SevenNet-l3i5 (machine-learned potential) predicts that AlAuTe₂ in I4̄2d has a frequency of the lowest Γ-point optical mode (negative values denote imaginary frequencies) of 30.33 cm-1.
r2SCAN predicts that Rb₂Cs₂OBr₂ in I4/mmm has a calculated bandgap of 1.34 eV.
PBEsol gives TiTe₃ in P4/mmm (remark: doubtful) a Fermi-surface average of vF of 4.423 10⁵ m/s.
RPA@r2SCAN predicts that LaBiO2S in P3m1 (remark: doubtful: it includes the strain energy of another functional's geometry) has a formation energy per atom of -2.21 eV atom⁻¹.
G0W0+BSE predicts that BeTe in P3̄m1 has a refractive index at 589 nm including excitonic effects of 2.787. As measured, BeTe (F-43m) has a refractive index of 2.65 (at 589 nm).
HSE06 predicts that SnTaBa₂O₆ in P4/mmm (+1.5% uniaxial strain along [110], other dimensions held) (remark: without LO-TO splitting) has an ω_max(Γ) of 639 cm-1.
LDA predicts that PdF₃ in R3̄c has a calculated bandgap of 0.00 eV.
B3LYP predicts that PtRb₂Se₂ in Immm (+2.4% biaxial strain in the (100) plane) has a calculated minimum direct band gap of 2.863 eV, an elastic strain energy of 5.531 meV per atom and an average in-plane stress (tensile positive) of 1.124 GPa.
optB88-vdW gives TiBaAs₂S₈ in P3̄ (remark: doubtful: it includes the strain energy of another functional's geometry) a formation energy per atom of -0.82 eV atom⁻¹.
GAM gives YIn₂Sc₂N₅ in C2/m (remark: doubtful: it includes the strain energy of another functional's geometry) a formation energy per atom of -0.42 eV atom⁻¹.
PET-OMAD-S (machine-learned potential) gives GaCu₄Lu in Cmmm a shear modulus (VRH average) of 48.42 GPa, a modulus of elasticity (Hill average) of 127.0 GPa, a Poisson's ratio (Voigt–Reuss–Hill average) of 0.311, a polycrystalline longitudinal sound velocity of 4.293 km/s, a transverse elastic wave velocity in the polycrystal of 2.249 km/s and a Debye temperature ΘD from the average sound velocity of 307.7 K.
HSE06 gives Cd₅S₂Se₃ in R3m (+1% biaxial strain in the (0001) plane) a calculated minimum direct band gap of 1.538 eV, an elastic strain energy of 1.581 meV per atom and an average in-plane stress (tensile positive) of 0.913 GPa.
PET-OMat-S (machine-learned potential) predicts that SnInCu₂Sb₂ in R3m (remark: doubtful: it relaxed to a cell whose proportions differ from the given one's by over 8%) has a frequency of the lowest Γ-point optical mode (negative values denote imaginary frequencies) of 54.70 cm-1.
PBEsol gives WNbO₄ in Cmmm a formation energy per atom of -2.26 eV atom⁻¹.
r2SCAN predicts that Rh₃Nb₂Mn in P4/mmm (remark: not the ground state) has a formation energy per atom of -0.44 eV atom⁻¹.
optPBE-vdW predicts that TaSnMnS₆ in P3m1 has a N(E) within ~0.2 eV of EF of 0.342 states/eV per atom, an electron spin polarization in an energy window around EF of -33.51 % and a largest atomic spin magnetic moment of 3.002 μB.